DFT results

Crystal; Symmetry; Method; Net magnetic moment [μB per atom]
Rb2Sn4TeCl8; I4/m; HSEsol; 0.00
Mo2BC; Cmcm, No. 63; PBEsol; 0.00
SnP2S6; Cc, No. 9; r2SCAN+rVV10; 0.00
titanium copper silicide (TiCu3Si); P4/nmm, No. 129; r2SCAN; 0.00
indium aluminum nitride (InAlN2); I-42d, No. 122; r2SCAN; 0.00
mercury molybdenum telluride (HgMoTe2); P-6m2, No. 187; r2SCAN+rVV10; 0.00
titanium iron antimonide (Ti4FeSb2); I4/mcm, No. 140; r2SCAN; 0.00
Nb2Be17 intermetallic; R-3m, No. 166; PBEsol; 0.00
TaSe2; P-6m2; optB86b-vdW; 0.00
RbTeO3; Fm-3m, No. 225; r2SCAN; 0.00
copper titanium selenide (Cu2TiSe3); Pmmn, No. 59; r2SCAN+rVV10; 0.00
Ni2Ir2Pt intermetallic; I4/mmm, No. 139; PBEsol; 0.00